[Y(C2O4)(OH)(H2O)5](aq) (dodecahedral, singlet, ligand bound by 2 carboxyl O; ligand, in any protonation state: oxalate) was studied in ωB97M-V/SMD//B3LYP-D4 with no outer waters, where its smallest Y–O_carboxyl WBI equals 0.36, its Y–O(ligand carboxyl) Wiberg bond order (max.) equals 0.38, its yttrium–hydroxo Wiberg bond order (WBO) equals 0.64, its WBI_min(Y–OH2) equals 0.25 and its maximum Y–OH₂ Wiberg bond index equals 0.28.
a superlattice of alternating (110) layers of perovskite SrTiO3 and SrHfO3 (1:3 cation layers per repeat, no external stress) was studied in DFT (PBEsol) (remark: not checked against measurements), where its ΔEf w.r.t. 0.25 SrTiO3 + 0.75 SrHfO3 (both perovskite) equals 48.0 meV per formula unit.
Vacancy-mediated Sc diffusion in TaN (P-62m) (Ta-site substitutional–vacancy pair, vacancy also on the Ta site) was studied in optB86b-vdW on r²SCAN geometries (remark: not checked against measurements; activation energies built on it missed their lab check), where its migration energy in the (001) plane equals 3.84 eV, its Em (3D), upper bound equals 4.05 eV and its highest saddle-point energy for solute jumps, relative to the most stable solute–vacancy pair equals 2.53 eV.
Within r2SCAN meta-GGA, La substituting for Hf at the (011) twin boundary in monoclinic HfO2 (substituting for Hf 3.0 Å from the boundary plane, charge -1, one solute atom per 1.13 nm²) (remark: not checked against measurements; no finite-size charge correction; the two grains differ in potential) is found to have a solute segregation energy, referenced to a substitutional site in bulk HfO2 (negative values favour segregation) of -0.71 eV.
The reaction La(C2H5)* + 2 Cl* → La vacancy + LaCl2(C2H5)(g) at a top La atom (originally bonded to 8 Cl) on (10-10)-oriented LaCl3 surface (1.96 nm^2 surface supercell) was studied in r²SCAN+rVV10 (remark: not checked against measurements), where its etch product desorption energy equals 4.69 eV.
Within r2SCAN meta-GGA, an In atom (bonded to 6 O; 3.82 Å from the defect) at an O vacancy (charge 0; the missing O was bonded to 1 In, 1 Ga and 2 Zn; nearest metals Zn at 1.7 Å, In at 1.7 Å, Zn at 1.8 Å, Ga at 2.4 Å and Ga at 3.6 Å) in amorphous indium gallium zinc oxide with an atomic ratio of In:Ga:Zn = 1:4:1 (remark: such values missed their lab check, which had only other elements; a learned potential made the glass) is found to have a ¹¹⁵In NQCC (C_Q) of 277 MHz and a η (EFG) of 0.54.
the reaction NiI2* → NiI* + I* on Al-terminated NiAl(100) was studied in rev-vdW-DF2, where its transition-state Ni–I bond length for the bond being broken equals 4.06 Å, its rigid-slab imaginary frequency at the first-order saddle point, given as a positive number equals 13 cm-1, its Bader charge on the adsorbate in the transition state (net) equals -2.59 e and its ZPE(TS) − ZPE(reactant state) equals 0.00 eV.
Within optB88-vdW//rev-vdW-DF2, the reaction cyclo[CCCHCHCH]* → CCHCHCHC* on Mo(110) precovered with 10.7 O per nm² (1.12 nm² cell) (remark: the same calculation in rev-vdW-DF2 missed its lab check on clean surfaces' barriers; the layer has a lower arrangement that the search missed) is found to have a transition-state energy relative to the adsorbed reactant of 0.72 eV and an ETS(covered) − ETS(clean), both relative to the gas phase of 0.81 eV.
Within rev-vdW-DF2, the reaction Hf(NH2)Cp2Cl* → HfCp2Cl* + NH2* on Hf/N-terminated HfN(100) (remark: this method missed its lab check) is found to have a transition-state energy relative to the adsorbed reactant of 0.83 eV.
InGaZnO4 (R3m) with [Nb_In] = 7.7×10²⁰ cm⁻³ (6.25% of all In sites) (Ga and Zn in separate layers, periodic neutral dopants, undoped r2SCAN lattice, site symmetry 3m, no SOC) was studied in TASK on r²SCAN geometries (remark: not checked against measurements; another form is close in energy, and other methods may prefer it; dopant states pin the Fermi level, so the carrier count is an estimate), where its average energy above EV of the second-lowest majority-spin Nb d-derived level in the CB equals 3.57 eV, its minimum energy of the second-lowest majority-spin Nb d band within the conduction band, measured from the valence-band edge equals 3.56 eV, its top of the second-lowest majority-spin Nb d level in the conduction band above the valence band edge equals 3.57 eV, its occupation of the second-lowest resonant Nb d level in the conduction band, spin-majority channel equals 0.0 % and its Nb weight of the second-lowest majority-spin Nb d level in the CB equals 78 %.
An O atom (bonded to 4 Ga; to 3 Ga without the defect; 3.77 Å from the defect) at an O vacancy with one H 2.4 Å away (charge -1; as H on metal; the missing O was bonded to 4 Ga; the metals nearest to the vacant site are Ga at 1.2 Å, Ga at 1.5 Å, Ga at 3.2 Å, Ga at 3.4 Å and Ga at 3.4 Å) in amorphous Ga2O3 was studied in HSE06 on r²SCAN geometries (remark: such values missed their lab check; a learned potential made the glass; metals trap two of the electrons), where its C_Q (e²qQ/h) of ¹⁷O equals 2.87 MHz.
Within r²SCAN ΔSCF on r²SCAN+rVV10 geometries, a surface O atom (bonded to Si, and to Si of the adsorbate; level with the adsorbate-free surface's top heavy atom) beside the adsorbed product of the step O-H* + SiH2(NEt2)2 → O-SiH2(NEt2)* + HNEt2 on Si(100)-(2×1), with one OH and one H on each dimer, and every OH on the same side of the row (coverage 0.85 per nm²) (remark: its lab check passed, but had no case like this; the surface is metastable, as it has a lower form; the product may have lower forms) is found to have an O 1s core-level binding energy (CLBE, from the surface's pre-adsorption vacuum level, aligned to one measured peak) of 536.19 eV.
Within LAK on r²SCAN geometries, a Zn atom (bonded to 4 O; to 5 O without the defect; 3.70 Å from the defect) at an O vacancy holding one H (charge -1; as H on metal; the missing O was bonded to 3 In and 2 Zn; nearest metals In at 1.8 Å, Zn at 2.1 Å, In at 2.3 Å, In at 2.8 Å and Zn at 2.9 Å) in amorphous In-Zn oxide (In:Zn = 1:2) (remark: such values missed their lab check; a learned potential made the glass; it may ionize in a larger cell; metals trap two of the electrons, and in HSE06 such forms are almost never as stable as charge +1) is found to have a zinc-67 quadrupolar coupling C_Q of -19.9 MHz.
Cleavage on the (100) plane of BP (F-43m) (cut between atomic planes 1.13 Å apart, with P outermost on one side and B on the other) was studied in r2SCAN meta-GGA (remark: may depend on the slab's thickness), where its maximum atomic moment m_max in the large-separation limit of rigid cleavage equals 0.56 Bohr magnetons.
fluorine substituting for oxygen in amorphous InGaZnO4 with a low density of 5.24 g/cm³ (O site with Zn–O = 2.00 Å and In–O = 2.04, 2.05 Å before defect formation) was studied in HISS (remark: a learned potential made the glass; not checked against measurements; one site in one model), where its Fermi level, counted upwards from the conduction band minimum, at which the ion takes two electrons and parts into a neutral O vacancy and a distant ion (charge +1) equals 0.06 eV.
Within r²SCAN+rVV10//rev-vdW-DF2, the reaction HfCp2Cl2* + SiCl3* → HfCp2Cl* + SiCl4* on Si-terminated HfSi(210) (axes b < c < a) (remark: this method puts whole depositions too far uphill) is found to have a reaction energy for separately adsorbed reactants and products of 2.25 eV.
Within a mean-field microkinetic model on optB88-vdW//rev-vdW-DF2 (worse than guessing on published processes), thermal ALD of IrSi on Si-terminated IrSi(011) (axes b < a < c) from IrH(PF3)4, then Si2H6 (doses: 10 Pa for 2 s then 100 Pa for 10 s, with 5 s purges) (remark: this model missed its lab check; growth from the precursor alone may be false; saturation is unsure, as dense layers rebuild the surface; no growth of IrSi, with solid SiP favoured; that may be false, as this functional puts deposition too far uphill) is found to have a net Ir atom uptake per ALD cycle at 400 °C of 0.00 atoms/nm² and a net Si atom uptake per ALD cycle at 400 °C of 0.0080 atoms/nm².
The etch step CH2F2(g) → CH2F (on 1 Al and 1 O) + F (on 1 Al) (CH2F2 breaking its C-F bond) on clean α-Al2O3(1-102) surface (supercell cross-section 1.22 nm²) was studied in HSE06-D3(BJ)//r²SCAN+rVV10 (remark: not checked against measurements), where its E_ads = E(surface + reactant) − E(surface) − E(reactant) equals -0.79 eV and its product energy relative to the separated reactants equals -1.86 eV.
Within CCSD(T)//ωB97X-D3(BJ), the reaction of Ga(CH3)3 with CH3CH2OH to form Ga(CH3CH2O)(CH3)2 and CH4 in the gas phase (remark: the same calculation in ωB97M-V missed its lab check on activation energies; its basis overbinds saddles with such heavy atoms, so the barrier is probably too low) is found to have an enthalpy of activation at 298 K (singlet pathway, from separated reactants) of 28.9 kJ mol⁻¹.
inward transport of F at the Si-terminated hexagonal MoSi2(10-11) surface (F coverage 5.6 nm⁻² (4 per cell), least strongly bound atom, lowest-energy subsurface site at depth ≤ 2.15 Å → lowest-energy site at depth 2.15–4.3 Å, others stay on the surface) was studied in RPBE on rescaled rev-vdW-DF2 geometries (remark: not checked against measurements; metastable, as a structure with a displaced host atom lies lower; the saddle leads to a state with a displaced host atom; not the effective barrier, as the route passes a lower minimum that would trap the atom), where its energy of the saddle point relative to the starting site, without zero-point energy equals 0.25 eV.
An O atom (bonded to 3 Ga at 1.84 to 2.13 Å) in In-Ga-O in the amorphous phase (In:Ga at. ratio 2:1) (quenched sample no. 3, free of defects) was studied in r²SCAN with semicore states (remark: such values missed their lab check; a learned potential made the glass), where its C_Q (e²qQ/h) of ¹⁷O equals 4.98 MHz.
a single Nb impurity on a lattice site in the uppermost plane of the stepped (211) surface of Rh was studied in rev-vdW-DF2 (remark: this method missed its lab check on pure metals), where its ΔE_sub (Nb from Nb(s), Rh to Rh(s)) equals -1.38 eV and its energy of the impurity at this site relative to the same kind of site 4.5 Å deep (negative means more stable here) equals 0.28 eV.
The N-Y pair (N_O–Y_Zr) in ZrHfO4 (Pc) (polar orthorhombic phase, Hf and Zr in alternate (001) planes, charge +3, at a 3-fold site of O, C1 symmetry, local vibrational mode: the 2nd highest of 2, mainly a stretch of O-N) was studied in RPBE at r²SCAN's lattice (remark: its lab check passed, but had no case like this), where its harmonic frequency equals 947 cm-1.
Within DFT (PBEsol), Al,H-codoped t-Hf0.5Zr0.5O2 (P42/nmc) with 3.12% Al on the cation sublattice and 1.56% H on the anion sublattice (zero stress, one Zr16Hf15AlO63H special quasirandom structure (SQS)) (remark: not checked against measurements) is found to have a short lattice constant of the pseudocubic cell of 5.047 Å, an intermediate edge length of the pseudocubic cell of 5.047 Å and a pseudocubic long-axis length of 5.167 Å.